- L12 Pt3Mn [Pm-3m], (111) surface, 6.8 Å film: PBE density of states within about 0.2 eV of the Fermi level 1.086 states/eV per atom, spin polarisation near the Fermi level -7.75 %, largest spin moment on one atom 4.016 μB
- NbW(010) surface [No. 65], slab thickness = 6.7 Å: LDA density of states within about 0.2 eV of the Fermi level 0.986 states/eV per atom
- PbSi5 [No. 156]: LDA density of states within about 0.2 eV of the Fermi level 0.157 states/eV per atom
- CaF2-type cobalt disilicide(111) surface, slab thickness = 18.6 Å: WC density of states within about 0.2 eV of the Fermi level 0.489 states/eV per atom
- SrGaAl, (11-20)-cut slab, roughly 11 angstroms thick: AM05 density of states within about 0.2 eV of the Fermi level 0.894 states/eV per atom
- Ta2NbC3(001) surface [No. 71], slab thickness = 4.8 Å: PBE density of states within about 0.2 eV of the Fermi level 0.715 states/eV per atom
- 2H-niobium disulphide, isolated sheet, number of layers: 2: PBE+D3(BJ) density of states within about 0.2 eV of the Fermi level 0.852 states/eV per atom
- ReCoSi2 [No. 4]: PBEsol density of states within about 0.2 eV of the Fermi level 0.414 states/eV per atom
- Ti3MoN2 [Imm2], (100) surface, 6.2 Å film: PBE density of states within about 0.2 eV of the Fermi level 0.742 states/eV per atom
- ReWS4 [Pm], sheet, 2 layers: PBE+D3(BJ) density of states within about 0.2 eV of the Fermi level 0.465 states/eV per atom
- Ga2BAsSb2 [No. 44]: PBEsol density of states within about 0.2 eV of the Fermi level 0.077 states/eV per atom
- B20 nickel monosilicide(001) surface [No. 198], slab thickness = 4.5 Å: PBE (remark: doubtful) density of states within about 0.2 eV of the Fermi level 0.413 states/eV per atom
- MoSi2-type Hf2Cu [I4/mmm], (001) surface, 22.3 Å film: PBE density of states within about 0.2 eV of the Fermi level 1.159 states/eV per atom
- TiO2, (100) film, about 9 Å thick, with Te for the outermost O: PBEsol density of states within about 0.2 eV of the Fermi level 0.427 states/eV per atom
- tetragonal rutile vanadium dioxide(100) surface, slab thickness = 6.9 Å: LDA (remark: doubtful) density of states within about 0.2 eV of the Fermi level 0.867 states/eV per atom
- ThSb [Fm-3m]: LDA density of states within about 0.2 eV of the Fermi level 0.761 states/eV per atom, mean Fermi velocity 5.901 10⁵ m/s
- GeSiC(010) surface [No. 12], slab thickness = 3.4 Å: LDA (remark: doubtful) density of states within about 0.2 eV of the Fermi level 0.182 states/eV per atom
- SrAl4(100) surface [No. 139], slab thickness = 13.2 Å: r2SCAN density of states within about 0.2 eV of the Fermi level 0.267 states/eV per atom
- zinc-blende FeN [F-43m], (110) surface, 10.3 Å film: RPBE (remark: doubtful) density of states within about 0.2 eV of the Fermi level 0.728 states/eV per atom
- NiCuAl3(11-20) surface [No. 156], slab thickness = 4.1 Å: PBEsol density of states within about 0.2 eV of the Fermi level 0.481 states/eV per atom
- ordered Zr0.5Ti0.5C(010) surface [No. 59], slab thickness = 6.8 Å: PBEsol density of states within about 0.2 eV of the Fermi level 0.190 states/eV per atom
- titanium(IV) sulfide [No. 164], isolated sheet, number of layers: 2: LDA (remark: doubtful) density of states within about 0.2 eV of the Fermi level 0.161 states/eV per atom
- D019 Mg3Sn(0001) surface, slab thickness = 5.2 Å: r2SCAN (remark: doubtful) density of states within about 0.2 eV of the Fermi level 0.521 states/eV per atom
- BaGa4Sn(11-20) surface [No. 156], slab thickness = 4.8 Å: LDA density of states within about 0.2 eV of the Fermi level 0.338 states/eV per atom
- boron phosphide, (110)-cut slab, around 10 angstroms thick, outermost phosphorus swapped out for antimony: vdW-DF-cx density of states within about 0.2 eV of the Fermi level 0.167 states/eV per atom
- ZrSe3 [P21/m]: LDA density of states within about 0.2 eV of the Fermi level 0.120 states/eV per atom
- Zr2Ag(001) surface [No. 139], slab thickness = 6.0 Å: PBE density of states within about 0.2 eV of the Fermi level 1.689 states/eV per atom
- NbWSi4(010) surface [No. 11], slab thickness = 6.9 Å: PBEsol density of states within about 0.2 eV of the Fermi level 0.671 states/eV per atom
- lutetium nickel borocarbide(100) surface [No. 139], slab thickness = 6.9 Å: PBEsol density of states within about 0.2 eV of the Fermi level 0.505 states/eV per atom
- Si2CGe [Pmn21]: LDA density of states within about 0.2 eV of the Fermi level 0.127 states/eV per atom
- ordered Ta0.75Nb0.25C [No. 12]: r2SCAN density of states within about 0.2 eV of the Fermi level 0.327 states/eV per atom
- ZrNb2CN2(010) surface [No. 71], slab thickness = 6.7 Å: PBEsol (remark: doubtful: the k-mesh, or the interpolation on it, may be too coarse) density of states within about 0.2 eV of the Fermi level 0.373 states/eV per atom